Simulation summary

formula & symmetry & functional & ε_1 at 633 nm & imaginary part of the relative permittivity at 633 nm \\
\hline
I2PY2 & P-3m1 & r2SCAN+rVV10 & 5.9 & 0.45 \\
CaNi6Zn6 & Immm & r2SCAN meta-GGA & -9.5 & 16 \\
Y2MgBi & P4/mmm & r2SCAN+rVV10 & 6.6 & 21 \\
HfNiP2 & P4/nmm & r2SCAN meta-GGA & -1.6 & 19 \\
CNbSc & Pmmn & r2SCAN meta-GGA & -2.0 & 15 \\
Si2Y5Zn & I4/mcm & r2SCAN meta-GGA & -1.8 & 11 \\
As3GaHf2 & P-4m2 & r2SCAN meta-GGA & 7.0 & 12 \\
SrCaPdAu & Amm2 & r2SCAN meta-GGA & -5.2 & 16 \\
PdTeY2 & R-3m & r2SCAN+rVV10 & 1.9 & 4.1 \\
AuCuMg2 & Fm-3m & r2SCAN meta-GGA & -23 & 25 \\
Ag2BaMg6 & P4/mmm & r2SCAN meta-GGA & -17 & 13 \\
HfMg & R-3m & r2SCAN meta-GGA & -0.64 & 25 \\
Ni9PrSi2 & I41/amd & r2SCAN meta-GGA & -11 & 24 \\
Fe3V5 & P4/mmm & r2SCAN meta-GGA & 1.4 & 27 \\
CoSiTb & P4/nmm & r2SCAN meta-GGA & 3.6 & 16 \\
C2Hf4SnTe & P-6m2 & r2SCAN meta-GGA & -0.43 & 13 \\
CuPdSr2 & P21/m & r2SCAN meta-GGA & -5.4 & 12 \\
Y2Ni2Si & C2/c & r2SCAN meta-GGA & -2.7 & 18 \\
AuGa4Ni & P4/mmm & r2SCAN meta-GGA & -5.0 & 15 \\
Al13Ru4 & C2/m & r2SCAN meta-GGA & 11 & 11 \\
MgNiIn2 & Cmcm & r2SCAN meta-GGA & 1.9 & 23 \\
Ir4La2Si3Ta & P-4m2 & r2SCAN meta-GGA & 7.6 & 13 \\
GaSiTa3 & Cmmm & r2SCAN meta-GGA & 3.6 & 21 \\
Ga5La2Rh & Cmcm & r2SCAN meta-GGA & -3.0 & 24 \\